When B11 AgTi (+0.8% uniaxial strain along [110]) is calculated with LDA, the average DOS within approximately ±0.2 eV of the Fermi level is 0.508 states/eV per atom.